First-principles data

r²SCAN run on amorphous In-Ga-Zn-O (In:Ga:Zn = 2:1:1), O atom (bonded to 2 In and 2 Zn; 3.62 Å from the defect) at an O vacancy holding one H (charge -1; as H on metal; the missing O was bonded to 2 In and 2 Zn; nearest metals Zn at 1.5 Å, In at 2.1 Å, In at 2.2 Å, Zn at 2.4 Å and In at 3.4 Å) (remark: such values missed their lab check; a learned potential made the glass; it may ionize in a larger cell; metals trap two of the electrons, and in HSE06 such forms are almost never as stable as charge +1) finished: electric quadrupole coupling constant C_Q of the O-17 nucleus = 2.69 MHz, electric-field-gradient (EFG) asymmetry η = 0.58
HSE06 on r2SCAN geometries run on amorphous In-Ga-Zn-O (In:Ga:Zn = 1:3:2), O atom (of a hydroxyl; neighbours Ga at 1.91 Å (which has 4 O), Zn at 2.02 Å (4 O), In at 2.53 Å (5 O); H at 0.975 Å; 0.98 Å from the defect) at interstitial H (charge +1; as a hydroxyl; nearest metals Ga at 2.4 Å, Zn at 2.5 Å, Ga at 2.9 Å, In at 3.0 Å and In at 3.0 Å) (remark: such values missed their lab check; a learned potential made the glass; the sign means little, as η is near 1) finished: electric quadrupole coupling constant C_Q of the O-17 nucleus = 6.08 MHz, electric-field-gradient (EFG) asymmetry η = 0.93
r²SCAN run on non-crystalline In-Ga oxide of metal composition In:Ga = 1:1, O atom (neighbours Ga at 1.97 Å (which has 5 O), In at 2.13 Å (6 O), In at 2.19 Å (6 O); 2.42 Å from the defect) at interstitial H (charge -1; as H on metal; nearest metals Ga at 1.6 Å, Ga at 2.0 Å, Ga at 2.8 Å, In at 3.2 Å and In at 3.2 Å) (remark: such values missed their lab check; a learned potential made the glass; usually not the lowest form at this charge) finished: electric quadrupole coupling constant C_Q of the O-17 nucleus = 3.57 MHz, electric-field-gradient (EFG) asymmetry η = 0.28
r2SCAN with semicore states run on low-density amorphous structure of InGaZnO4 at 4.75 grams per cubic centimetre, O atom (bonded to 1 In and 2 Ga at 1.83 to 2.11 Å), pristine structure from quench run 7 (remark: such values missed their lab check; a learned potential made the glass) finished: electric quadrupole coupling constant C_Q of the O-17 nucleus = 5.81 MHz
r²SCAN run on amorphous In-Ga-Zn-O (In:Ga:Zn = 1:3:6), O atom (bonded to 2 In and 2 Zn; 3.00 Å from the defect) at an O vacancy (charge 0; the missing O was bonded to 4 Zn; nearest metals Zn at 1.6 Å, Zn at 1.7 Å, Zn at 1.8 Å, Zn at 1.9 Å and Zn at 2.7 Å) (remark: such values missed their lab check; a learned potential made the glass) finished: electric quadrupole coupling constant C_Q of the O-17 nucleus = 2.59 MHz, electric-field-gradient (EFG) asymmetry η = 0.60
r²SCAN run on amorphous In-Ga-Zn-O (In:Ga:Zn = 1:1:4), O atom (bonded to 4 Zn; 2.90 Å from the defect) at interstitial H (charge +1; as a hydroxyl; nearest metals Zn at 2.3 Å, Zn at 2.4 Å, Zn at 2.5 Å, Zn at 2.6 Å and In at 2.7 Å) (remark: such values missed their lab check; a learned potential made the glass; the sign means little, as η is near 1) finished: electric quadrupole coupling constant C_Q of the O-17 nucleus = -1.71 MHz, electric-field-gradient (EFG) asymmetry η = 0.98
HSE06 on r2SCAN geometries run on non-crystalline In-Ga oxide of metal composition In:Ga = 1:5, O atom (bonded to 1 In and 2 Ga at 1.84 to 2.19 Å), pristine structure from quench run 1 (remark: such values missed their lab check; a learned potential made the glass) finished: electric quadrupole coupling constant C_Q of the O-17 nucleus = 5.01 MHz
LAK on r2SCAN geometries run on amorphous In-Ga-Zn oxide (In:Ga:Zn = 1:2:1), O atom (bonded to 1 In and 3 Zn; 2.46 Å from the defect) at an O vacancy holding two H (charge 0; as two H on metals; the missing O was bonded to 1 In, 2 Ga and 1 Zn; nearest metals Ga at 1.8 Å, Ga at 2.1 Å, In at 2.1 Å, Zn at 2.6 Å and Zn at 3.6 Å) (remark: such values missed their lab check; a learned potential made the glass) finished: electric quadrupole coupling constant C_Q of the O-17 nucleus = 1.53 MHz
r²SCAN run on amorphous In-Ga-Zn-O (In:Ga:Zn = 1:1:2), O atom (bonded to 2 In, 1 Ga and 2 Zn; 3.29 Å from the defect) at an O vacancy holding one H (charge -1; as H on metal; the missing O was bonded to 2 Ga and 1 Zn; nearest metals In at 1.8 Å, Zn at 2.1 Å, Ga at 2.7 Å, In at 3.0 Å and Ga at 3.1 Å) (remark: such values missed their lab check; a learned potential made the glass; it may ionize in a larger cell; metals trap two of the electrons, and in HSE06 such forms are almost never as stable as charge +1) finished: electric quadrupole coupling constant C_Q of the O-17 nucleus = -1.42 MHz, electric-field-gradient (EFG) asymmetry η = 0.88
HSE06 on r2SCAN geometries run on amorphous Ga2O3 (a-Ga2O3), O atom (bonded to 3 Ga at 1.89 to 1.92 Å), pristine structure from quench run 1 (remark: such values missed their lab check; a learned potential made the glass) finished: electric quadrupole coupling constant C_Q of the O-17 nucleus = 7.41 MHz
r²SCAN run on amorphous Ga-Zn oxide (Ga:Zn = 2:1), O atom (bonded to 1 Ga and 2 Zn at 1.81 to 2.06 Å), defect-free, quenched sample 2 (remark: such values missed their lab check; a learned potential made the glass) finished: electric quadrupole coupling constant C_Q of the O-17 nucleus = 5.12 MHz, electric-field-gradient (EFG) asymmetry η = 0.28
LAK on r2SCAN geometries run on amorphous In-Ga-Zn-O (In:Ga:Zn = 2:3:1), O atom (bonded to 1 In and 2 Ga; 3.65 Å from the defect) at interstitial H (charge -1; as H on metal; nearest metals Ga at 1.8 Å, In at 2.0 Å, Ga at 2.8 Å, Ga at 3.0 Å and Ga at 3.2 Å) (remark: such values missed their lab check; a learned potential made the glass; usually not the lowest form at this charge) finished: electric quadrupole coupling constant C_Q of the O-17 nucleus = 5.66 MHz